Computed values

Na3Ag3HgF8 (space group R-3m) | r²SCAN | enthalpy of formation -1.9 eV/atom